{"formula": "amorphous form of InGaZnO4", "case": "O atom (bonded to 3 In and 1 Zn; 2.61 Å from the defect) at an O vacancy holding one H (charge +1; as H on metal; the missing O was bonded to 2 In, 1 Ga and 1 Zn; nearest metals Ga at 2.0 Å, In at 2.3 Å, Zn at 2.3 Å, In at 2.4 Å and Zn at 3.3 Å)", "xc": "r²SCAN", "remark": "not checked against measurements; a learned potential made the glass; without the cell's charged background, about 0.2 eV higher per unit of positive charge; with the core hole its sign may differ", "initial-state contribution to the O 1s binding energy shift from the average over O atoms in the defect-free film [eV]": 0.71, "initial-state ΔBE(O 1s) vs. the same atom without the defect [eV]": 0.46}